Simulation summary

| crystal | space group | theory | cell volume per atom [Å³ per atom] |
|---|---|---|---|
| Ga4Se3STe2 | Cm | hybrid DFT (HSE06) | 28.5 |